First-principles data

With SCAN, we obtain for In3AlNAs3 (P3m1) (on the lattice of Ga3AlNAs3) a calculated band gap of 0.00 eV.
Calculations on PtCd15 (P-6m2) with DFT-r2SCAN yield a DOS within ~0.4 eV of E_F of 0.239 states/eV per atom.
Calculations on C16H4Cl4N4 (P-1) (at a pressure of 1.5 GPa) with rVV10 yield a calculated lowest direct bandgap of 1.540 eV.
With DFT-PBEsol, we obtain for NaAu3ZrTe4 (P-42m) (under biaxial strain of -2.4% in the (100) plane) a volume of 29.0 Å^3/atom.